DFT results

When Pb(IO3)2 [Pbcn] is calculated with r2SCAN+rVV10, the energy separation ΔE to the next valence band is 0.00 eV.